First-principles data

Crystal & Space group & Case & Functional & Remark & Result \\
\hline
yttrium tin nitride (Y$_{4}$Sn$_{2}$N) & I4/mmm & fixed Y$_{4}$Ge$_{2}$N cell & HISS & - & density of states within about 0.2 eV of the Fermi level 0.616 states/eV per atom \\
TiNbSi$_{2}$As$_{2}$ & P4mm & - & MS1 & - & density of states within about 0.2 eV of the Fermi level 0.290 states/eV per atom \\
lanthanum cobalt silicide (LaCoSi$_{2}$) & Cmcm & - & HSE12s & - & density of states within about 0.2 eV of the Fermi level 0.223 states/eV per atom; spin polarisation near the Fermi level -9.61 %; largest spin moment on one atom 1.970 μB \\
Y3PtAl3Si2 & P-62m & - & r2SCAN+rVV10 & - & density of states within about 0.2 eV of the Fermi level 0.366 states/eV per atom \\
silver cobalt phosphide (AgCoP) & F$\bar{4}$3m & - & DFT (r2SCAN) & - & density of states within about 0.2 eV of the Fermi level 0.459 states/eV per atom; mean Fermi velocity 6.062 10⁵ m/s; spin polarisation near the Fermi level -6.32 %; largest spin moment on one atom 1.660 μB \\
Ta-W compound TaW & Pmm2 & - & HISS & doubtful: the average over energy may be far from the value at the Fermi level itself, and can even change the other way & density of states within about 0.2 eV of the Fermi level 0.682 states/eV per atom \\
barium strontium tantalum oxide (BaSrTa$_{2}$O$_{6}$) & P4/mmm & shear strain of +2.4% between the [001] and [110] directions & DFT (r2SCAN) & - & density of states within about 0.2 eV of the Fermi level 0.244 states/eV per atom; energy relative to the unstrained cell 1.558 meV/atom; shear stress 1.590 GPa \\
Fe-Pt-Pd compound Fe$_{2}$PtPd & P4/mmm & - & HISS & doubtful: it relaxed to a cell whose proportions differ from the given one's by over 8% & density of states within about 0.2 eV of the Fermi level 0.284 states/eV per atom; spin polarisation near the Fermi level -47.19 %; largest spin moment on one atom 3.585 μB \\